1. NaCl-type BaSe, at 0.5 GPa: PBE+D3(BJ) directionally averaged hole effective mass (harmonic mean) 0.459 m0
2. MgAl2SiO6 (space group P-3m1), -3% biaxial strain in the (0001) plane: LDA (VWN) directionally averaged hole effective mass (harmonic mean) 1.173 m0
3. HfSiC2 (space group P3m1): LDA (remark: doubtful) directionally averaged hole effective mass (harmonic mean) 1.300 m0
4. Li4SiCO6 (space group C2): PBE (remark: doubtful) directionally averaged hole effective mass (harmonic mean) 5.338 m0
5. Na3CaYSe4 (space group P-43m): PBEsol directionally averaged hole effective mass (harmonic mean) 1.129 m0, polycrystalline shear modulus in the Voigt-Reuss-Hill approximation 9.34 GPa, E_Hill 25.77 GPa, elastic constant C11 48.78 GPa, elastic constant C12 29.27 GPa
6. MnZnO3 (space group R32), +1.5% biaxial strain in the (0001) plane: PBEsol (remark: doubtful) directionally averaged hole effective mass (harmonic mean) 4.494 m0
7. BiSeCl (space group Pnma): PBE directionally averaged hole effective mass (harmonic mean) 1.342 m0
8. In2Ga2AlN5 (space group R3m): RPBE directionally averaged hole effective mass (harmonic mean) 0.351 m0
9. Sr3Zr2O7 (space group I4/mmm), on the lattice of Sr3Ti2O7: PBE directionally averaged hole effective mass (harmonic mean) 1.328 m0
10. BiFe2AlO6 (space group R3), -4.5% biaxial strain in the (0001) plane, other dimensions held: PBE (remark: doubtful) directionally averaged hole effective mass (harmonic mean) 2.265 m0
11. SnGe2SiO8 (space group Immm), +4.5% uniaxial strain along [001], other dimensions held: PBEsol directionally averaged hole effective mass (harmonic mean) 1.463 m0, strain energy per atom 22.15 meV atom⁻¹, stress along the uniaxial loading direction (positive for tension) 15.49 GPa
12. MgCdS2 (space group R-3m): PBE (remark: doubtful) directionally averaged hole effective mass (harmonic mean) 0.778 m0
13. NaBaF3 (space group Pm-3m): PBEsol+D3(BJ) directionally averaged hole effective mass (harmonic mean) 1.979 m0
14. ZrSi5N8 (space group I-4): PBE (remark: doubtful) directionally averaged hole effective mass (harmonic mean) 1.593 m0
15. Na2MnCl4 (space group Pbam), +3% uniaxial strain along [001], other dimensions held: PBE directionally averaged hole effective mass (harmonic mean) 2.646 m0, highest spin moment of any atom 4.472 Bohr magnetons, strain energy per atom 2.595 meV atom⁻¹, stress along the uniaxial loading direction (positive for tension) 1.313 GPa
16. Ge3Si3N8 (space group R3), -4.5% biaxial strain in the (0001) plane, other dimensions held: GLLB-SC (remark: doubtful) directionally averaged hole effective mass (harmonic mean) 1.398 m0
17. Sn4S3Se5 (space group Cm), -2% biaxial strain in the (100) plane: PBE+D3(BJ) directionally averaged hole effective mass (harmonic mean) 0.445 m0, strain energy per atom 8.013 meV atom⁻¹, average in-plane normal stress (+ tensile, − compressive) -2.707 GPa
18. In2ScAlO6 (space group Cm), -3% uniaxial strain along [100]: LDA directionally averaged hole effective mass (harmonic mean) 2.396 m0
19. TiSi3O8 (space group Cmmm), -0.8% biaxial strain in the (100) plane: LDA directionally averaged hole effective mass (harmonic mean) 1.524 m0
20. Sr2HfSnO6 (space group C2/m), at 3 GPa: PBE (remark: doubtful) directionally averaged hole effective mass (harmonic mean) 2.117 m0
21. Al2AsSb (space group P3m1), -1% uniaxial strain along [1-100]: LDA directionally averaged hole effective mass (harmonic mean) 0.250 m0, strain energy per atom 0.760 meV atom⁻¹, stress along the uniaxial loading direction (positive for tension) -0.913 GPa
22. In2GaAlO6 (space group P-6m2), +2% biaxial strain in the (11-20) plane, other dimensions held: PBEsol (remark: doubtful) directionally averaged hole effective mass (harmonic mean) 1.840 m0
23. Y2PbSnO6 (space group R-3): LAK (remark: doubtful) directionally averaged hole effective mass (harmonic mean) 8.359 m0
24. AuInO3 (space group C2/c): PBE (remark: doubtful) directionally averaged hole effective mass (harmonic mean) 1.831 m0